Calculated properties

[DFT (r2SCAN)] rutile SnO2 in P42/mnm, As on O's site, charge +3, As relaxed off the site, like an interstitial beside a vacancy: As–O distance for the 2 nearest O atoms among the neighbors of As and of its initial site = 1.84 Å, k_stretch(As–O) for the 2 nearest O neighbouring As or its starting site = 13.1 eV/Å², interatomic distance between As and the closest of the tin atoms neighboring it or its unrelaxed position = 2.47 Å, stretching constant k(As–Sn) for the nearest Sn among atoms neighboring As or its starting site = 14.5 eV/Å², interatomic distance from As to its 3rd nearest O among the neighbours of As and of its original site = 2.57 Å, As–O stretching force constant for the 3rd nearest O among the neighbors of As and of its initial site = -0.9 eV/Å²
[DFT-PBEsol] rhombohedral ZnInGaO4 in #160, As_i defect, modeled as ordered, charge state q = +3 (remark: its small supercell probably lowers the symmetry): As-O bond length (3 nearest O atoms) = 1.86 Å, As-Zn bond length (3 nearest Zn atoms) = 2.50 Å, As–O distance (4th nearest O atom) = 2.59 Å